Computed values

## Ba2C2Te [C2/m]
HISS results
cell volume per atom: 31.0 Å³ per atom